First-principles data

Q: What does hybrid DFT (HSE06) give for Si on B's site next to a vacancy of B in BN (F-43m) (charge -1, spin 1/2, about Cs symmetry)?
A: The N↑ − N↓ summed over all B atoms is -0.02 electrons, the N↑ − N↓ summed over all N atoms is 1.01 electrons and the N↑ − N↓ summed over all Si atoms is 0.00 electrons.